Simulation summary

## ZnAl6SnN8 in Pm
PBE0@PBE results
calculated largest eigenvalue gap in the neighborhood of the Fermi level: 4.270 eV
calculated gap between the highest occupied and lowest unoccupied levels: 4.270 eV

## NbWMo2S8 in Pmm2, No. 25, neutral W-on-Mo antisite (site 2 of 2), 24-atom cell
rSCAN results
D(E) averaged from about 0.4 eV below to about 0.4 eV above EF: 0.282 states/eV per atom

## HfZrSnSe6, sheet
HSE06@PBE results
CBM depth below vacuum: 5.28 eV

## ZnSnO3 in C2/m
DFT (PBEsol) results
electron effective mass: 0.25 mₑ

## SnSi4C2Ge3 in Cm, No. 8, (010) surface plane, 5.5 Å film
DFT (PBEsol) results
D(E) averaged from about 0.2 eV below to about 0.2 eV above EF: 0.366 states/eV per atom

## InGa2Al2As5 in R3m, No. 160
DFT (PBEsol) results
remark: without LO-TO splitting
highest Γ-point phonon frequency: 369 cm⁻¹

## 3C-silicon carbide, (110) surface plane, 4.6 Å film, hydrogen-capped
HSE06@PBE results
calculated direct gap Eg,dir: 3.876 eV
observed: bulk SiC (3C, F-43m): smallest direct gap 5.8 eV (X5v-X1c critical point transition, assigned with band calculation, reflectivity)

## HfTiGe2 in P21/m, No. 11, (010) surface plane, 7.6 Å film
DFT (PBEsol) results
density of states at the Fermi energy: 0.626 states/eV per atom